First-principles data

| Crystal | Space group | Method | Calculated E_onset − Eg [eV] | Photon energy at which the direct absorption coefficient reaches 10 μm⁻¹ [eV] | 589 nm absorption coefficient due to k-conserving transitions [per μm] | Theoretical maximum power conversion efficiency of a 0.5 μm thick solar cell from direct absorption [%] |
|---|---|---|---|---|---|---|
| SrLaCuSe3 | Cmcm | r2SCAN+rVV10 shifted to the HSE06 gap | 0.57 | 3.50 | 0.00 | 8.6 |
| Ba₂TiS₄ | I4/mmm | r2SCAN+rVV10 shifted to the HSE06 gap | 0.23 | 1.88 | 16 | 16.8 |
| BiSbTeSe₂ | R3m | r2SCAN+rVV10 shifted to the HSE06 gap | 0.19 | 1.37 | 58 | 21.6 |
| YTeBr | Pmmn | r2SCAN+rVV10 shifted to the HSE06 gap | 0.81 | 3.05 | 0.00 | 5.3 |